Computed values

NaCaFeAmO6 [F-43m] was studied in r2SCAN+U, where its net moment equals 0.80 μB/atom.
monoclinic Ac$_2$MgNbO$_6$ [#14] was studied in r2SCAN meta-GGA, where its net moment equals 0.10 μB/atom.
Within r2SCAN meta-GGA, orthorhombic MnIr$_3$Zn$_2$ [#65] is found to have a net moment of 0.00 μB/atom.
Within r2SCAN+rVV10, monoclinic KSe4Ti2 [P2/m, monoclinic] is found to have a net moment of 0.14 μB/atom.
monoclinic K$_3$VCl$_6$ [#14] was studied in r2SCAN+U+rVV10, where its net moment equals 0.20 μB/atom.
Within r2SCAN meta-GGA, hexagonal Sc$_6$FeTe$_2$ [#189] is found to have a net moment of 0.24 μB/atom.
monoclinic EuGa$_3$(BO$_3$)$_4$ [#5] was studied in r2SCAN meta-GGA, where its net moment equals 0.30 μB/atom.
tetragonal Ba$_2$SrZn [#123] was studied in r2SCAN meta-GGA, where its net moment equals 0.14 μB/atom.
La4PdCu [P4/mcc] was studied in r2SCAN meta-GGA, where its net moment equals 0.00 μB/atom.
monoclinic Sr$_3$Ir$_4$Zn$_2$ [#12] was studied in r2SCAN meta-GGA, where its net moment equals 0.12 μB/atom.
monoclinic K$_3$USn$_2$S$_6$ [#12] was studied in r2SCAN+rVV10, where its net moment equals 0.00 μB/atom.
Within r2SCAN meta-GGA, tetragonal Ce$_2$Pd$_2$In [#127] is found to have a net moment of 0.37 μB/atom.
tetragonal HfNi$_{15}$Zn$_4$ [#123] was studied in r2SCAN meta-GGA, where its net moment equals 0.29 μB/atom.
monoclinic Cu$_2$PdBr$_8$ [#12] was studied in r2SCAN+U+rVV10, where its net moment equals 0.00 μB/atom.
Ac3N3Br [R-3] was studied in r2SCAN+rVV10, where its net moment equals 0.02 μB/atom.
Within r2SCAN meta-GGA, cubic TaCoIrCu [#216] is found to have a net moment of 0.00 μB/atom.
Within r2SCAN meta-GGA, monoclinic Ti$_5$Bi$_2$ [#12] is found to have a net moment of 0.00 μB/atom.
rhombohedral Pd$_4$Ag [#166] was studied in r2SCAN meta-GGA, where its net moment equals 0.25 μB/atom.
Ti4MoTe4 [I4/m] was studied in r2SCAN meta-GGA, where its net moment equals 0.00 μB/atom.
Within r2SCAN+U+rVV10, monoclinic CrSiF$_6$·4H$_2$O [#14] is found to have a net moment of 0.20 μB/atom.
Within r2SCAN+U, rhombohedral BaNiMo$_2$O$_8$ [#148] is found to have a net moment of 0.17 μB/atom.
Within r2SCAN meta-GGA, monoclinic K$_2$CdPu$_3$O$_{12}$ [#13] is found to have a net moment of 0.22 μB/atom.
Within r2SCAN meta-GGA, tetragonal EuNi$_9$Si$_2$ [#141] is found to have a net moment of 0.49 μB/atom.
hexagonal KUO$_2$(CO$_3$) [#194] was studied in r2SCAN+U, where its net moment equals 0.00 μB/atom.